6H-Ir₂ScBa₃O₉ was studied in r²SCAN, where its mass density equals 7.92 g cm⁻³, its energy relative to competing phases equals -1 meV/atom, its cohesive energy (E_coh) equals 5.69 eV per atom and its density of states at the Fermi level equals 0.32 per eV per atom.

Within r²SCAN, Ag9Ge2O8(NO3) (space group P1) is found to have a mass density of 6.54 g cm⁻³, an energy relative to competing phases of 3 meV/atom and a cohesive energy (E_coh) of 3.65 eV per atom.

V₃ZrO₉ (space group P1̄, triclinic) was studied in r²SCAN+U, where its mass density equals 3.42 g cm⁻³ and its energy relative to competing phases equals 47 meV/atom.

Cd4OS3 (space group Pmn21) was studied in r²SCAN+rVV10, where its mass density equals 5.20 g cm⁻³, its energy relative to competing phases equals 43 meV/atom and its cohesive energy (E_coh) equals 3.03 eV per atom.

1T-TiTe₂ was studied in vdW-DF3-opt2, where its mass density equals 6.38 g cm⁻³, its energy relative to competing phases equals -28 meV/atom and its density of states at the Fermi level equals 0.51 per eV per atom. In experiments on TiTe2 (P-3m1), the density is 6.26 g/cm³ (CdI2 type, X-ray diffraction).

Within r²SCAN, ZnCa₂Ge₂ (space group C2/m, monoclinic) is found to have a mass density of 4.37 g cm⁻³, an energy relative to competing phases of 41 meV/atom, a cohesive energy (E_coh) of 3.32 eV per atom and a density of states at the Fermi level of 0.13 per eV per atom.

Within r²SCANh, FeCd₁₂Hg₁₁O₂₄ (space group C2/m, monoclinic) is found to have a mass density of 8.96 g cm⁻³ and an energy relative to competing phases of 47 meV/atom.

Within r²SCAN+rVV10, HgLi₂SiO₄ (space group Pmn2₁, orthorhombic) is found to have a mass density of 5.78 g cm⁻³, an energy relative to competing phases of 12 meV/atom and a cohesive energy (E_coh) of 4.70 eV per atom.

Sc2AuZn (space group P4/mmm) was studied in r²SCAN, where its mass density equals 7.74 g cm⁻³, its energy relative to competing phases equals -8 meV/atom and its density of states at the Fermi level equals 0.40 per eV per atom.

FeW₇Ta₂₄ (space group Fm3̄m, cubic) was studied in r²SCAN, where its mass density equals 17.12 g cm⁻³, its energy relative to competing phases equals 42 meV/atom and its cohesive energy (E_coh) equals 7.88 eV per atom.

IrNi₃La₂ (space group R3̄m, rhombohedral) was studied in r²SCAN, where its mass density equals 10.57 g cm⁻³, its energy relative to competing phases equals 20 meV/atom, its cohesive energy (E_coh) equals 5.25 eV per atom and its density of states at the Fermi level equals 0.71 per eV per atom.

Within r²SCAN, bcc Pd (non-spin-polarized) is found to have a mass density of 11.75 g cm⁻³, a cohesive energy (E_coh) of 4.05 eV per atom and a density of states at the Fermi level of 1.234 per eV per atom. Measurements on Pd (Fm-3m) find a density of 11.995 g/cm³ (293 K, X-ray) and a cohesive energy of 376.6 kJ/mol.

Within r²SCAN, SrIr2O6 (space group P-31m) is found to have a mass density of 7.46 g cm⁻³, an energy relative to competing phases of 13 meV/atom and a cohesive energy (E_coh) of 5.08 eV per atom.

Sn₈Pd₄₀IrY₇ (space group I4/mmm, tetragonal) was studied in r²SCAN, where its mass density equals 10.03 g cm⁻³, its energy relative to competing phases equals 62 meV/atom, its cohesive energy (E_coh) equals 4.67 eV per atom and its density of states at the Fermi level equals 0.28 per eV per atom.

Within r²SCAN+rVV10, BiZnBaAs (space group I4/mmm, tetragonal) is found to have a mass density of 7.19 g cm⁻³, an energy relative to competing phases of 41 meV/atom, a cohesive energy (E_coh) of 3.17 eV per atom and a density of states at the Fermi level of 0.12 per eV per atom.

Within GGA-PBEsol, α-Zr (space group P63/mmc) is found to have a mass density of 6.74 g cm⁻³, an energy relative to competing phases of 10 meV/atom and a density of states at the Fermi level of 0.99 per eV per atom. In the lab, Zr (P63/mmc) shows a density of 6.506 g/cm³ (at STP).

double perovskite RuGdSr₂O₆ was studied in r²SCAN, where its mass density equals 6.32 g cm⁻³, its energy relative to competing phases equals -15 meV/atom and its cohesive energy (E_coh) equals 5.78 eV per atom.

Within r²SCAN, AlTi₂ (space group I4/mcm, tetragonal) is found to have a mass density of 3.91 g cm⁻³, an energy relative to competing phases of 151 meV/atom, a cohesive energy (E_coh) of 4.51 eV per atom and a density of states at the Fermi level of 0.87 per eV per atom.

Within r²SCAN, AlAgTe₂ (space group P4̄m2, tetragonal) is found to have a mass density of 5.27 g cm⁻³ and a cohesive energy (E_coh) of 3.16 eV per atom.

AgGe₇Te₁₆ (space group I4̄, tetragonal) was studied in r²SCAN+rVV10, where its mass density equals 5.78 g cm⁻³, its energy relative to competing phases equals 74 meV/atom, its cohesive energy (E_coh) equals 2.96 eV per atom and its density of states at the Fermi level equals 0.37 per eV per atom.

Within r²SCAN+rVV10, Au₃Ag₂Sr₃ (space group Cmcm, orthorhombic) is found to have a mass density of 8.63 g cm⁻³, an energy relative to competing phases of 20 meV/atom, a cohesive energy (E_coh) of 3.54 eV per atom and a density of states at the Fermi level of 0.28 per eV per atom.

Bi7Zn16InV8O48 (space group P1) was studied in r²SCAN, where its mass density equals 6.13 g cm⁻³, its energy relative to competing phases equals 15 meV/atom and its cohesive energy (E_coh) equals 4.62 eV per atom.

Within r²SCAN+rVV10, PtSb₇Te₁₆F₄₈ (space group P1, triclinic) is found to have a mass density of 5.16 g cm⁻³, an energy relative to competing phases of 135 meV/atom, a cohesive energy (E_coh) of 3.43 eV per atom and a density of states at the Fermi level of 0.13 per eV per atom.

Within r²SCAN, D024 Pd₃Ti is found to have a mass density of 10.33 g cm⁻³, an energy relative to competing phases of -83 meV/atom, a cohesive energy (E_coh) of 4.90 eV per atom and a density of states at the Fermi level of 0.31 per eV per atom.